{"compound": "Y6As4PBi", "space_group": "C2/m", "method": "PET-OMAD-S (machine-learned potential)", "volume per atom [Å³/atom]": 24}
{"compound": "TiNb₄Ge₃", "space_group": "I4/mcm", "method": "r2SCAN", "volume per atom [Å³/atom]": 16}
{"compound": "Cd3HgSe4", "space_group": "Pmc21", "method": "HSE06", "volume per atom [Å³/atom]": 29}
{"compound": "Ta₂Co₃Au₂", "space_group": "R3̄m", "method": "BEEF-vdW", "volume per atom [Å³/atom]": 15}
{"compound": "ordered MgHf₀.₅Zr₀.₅Sb₂", "space_group": "P2/m", "method": "r2SCAN", "volume per atom [Å³/atom]": 26}
{"compound": "Sc₆TeS₄", "space_group": "C2/m", "method": "PET-OMat-S (machine-learned potential)", "volume per atom [Å³/atom]": 20}
{"compound": "ordered CaMo₀.₅W₀.₅O₄", "space_group": "P2/c", "method": "PET-OMat-S (machine-learned potential)", "volume per atom [Å³/atom]": 14}
{"compound": "Nb₃Cu₂Al₄", "space_group": "C2/m", "method": "r2SCAN", "volume per atom [Å³/atom]": 15}